Task: estimate the r2SCAN molecular dynamics result for the recoil ejection of SiH2 from the surface of (100) face of silicon, 2×1 reconstructed and covered with one hydrogen per dimer atom, after gaining 1.7 HCl units per square nanometer (single trajectory, recoil energy 6.457 eV, whole SiH2 group kicked along the outward surface normal, 2 Si–Si bonds to the surface, group's Si atom 1.82 Å below the topmost atom, 1.18 nm² cell, 0 K).
Answer: gain in potential energy (at 8.46 fs) 0.92 eV, gain in potential energy (at 18.2 fs) 2.55 eV, gain in potential energy (at 29.19 fs) 3.94 eV, gain in potential energy (at 47.46 fs) 5.34 eV, gain in potential energy (at 83.46 fs) 5.40 eV and gain in potential energy (at 141.5 fs) 5.08 eV